At the PET-OMat-S (machine-learned potential) level, Sr4PdAu3Zn4 (Pm) shows a compression modulus of 46 GPa.
At the PBEsol level, CoMn8 (I4/mmm) (remark: not the ground state; doubtful) shows a compression modulus of 310 GPa.
According to PBEsol, CuCoTi2 (Fm-3m) has a compression modulus of 172 GPa.
According to r²SCAN, Zn11Ca2Ba (Immm) has a compression modulus of 58 GPa.
At the PET-MAD-S 1.6 (machine-learned potential) level, Mg4Ra4SbP3H4 (P3m1) shows a compression modulus of 40 GPa.
At the HSE06 level, CdK2Cs2As2 (R-3m) shows a compression modulus of 14 GPa.
At the MACE-MPA-0 (machine-learned potential) level, Ga2Ti6O (Fm-3m) shows a compression modulus of 153 GPa.
At the PBEsol level, Sn2Ni (Pnma) shows a compression modulus of 78 GPa.
According to PET-OMat-S (machine-learned potential), GdCuGe (P63/mmc) has a compression modulus of 81 GPa.
At the r²SCAN level, Zn3CoTi4 (P4/mmm) shows a compression modulus of 138 GPa.
At the GAM level, A15 Mo3Pt (Pm-3n) shows a compression modulus of 254 GPa.
At the PET-OMAD-S (machine-learned potential) level, Ti4SiC2 (Cmcm) shows a compression modulus of 175 GPa.
According to EAM (force field), Al4Ni7CuTi4 (P-43m) has a compression modulus of 103 GPa.
At the Stillinger-Weber (force field) level, Cd4TeS2Se (Cm) shows a compression modulus of 54 GPa.
According to PET-OMat-S+D3(BJ) (machine-learned potential), SrRbCl3 (P4/mbm) has a compression modulus of 22 GPa.
At the PBEsol level, CoNi3Ag2Al6 (I4mm) shows a compression modulus of 145 GPa.
At the PBEsol level, Ag2AuVS4 (I-42m) shows a compression modulus of 76 GPa.
At the PET-MAD-S 1.6 (machine-learned potential) level, Au2Ta3 (I4/mmm) shows a compression modulus of 181 GPa.
According to SevenNet-0 (machine-learned potential), CdBaOS (P6_3mc) has a compression modulus of 52 GPa.
At the MACE-MPA-0 (machine-learned potential) level, Al3InSc4N8 (R3m) shows a compression modulus of 215 GPa.
According to PBEsol, Ag4W4ZrHf3 (I4mm) has a compression modulus of 175 GPa.
According to SevenNet-0 (machine-learned potential), CoSc2SiGe (C2/m) has a compression modulus of 110 GPa.
At the PBEsol level, Ta2WB2 (P4/mbm) shows a compression modulus of 307 GPa.
At the PET-OMat-S+D3(BJ) (machine-learned potential) level, Bi4SeS3Cl4 (Pm) shows a compression modulus of 25 GPa.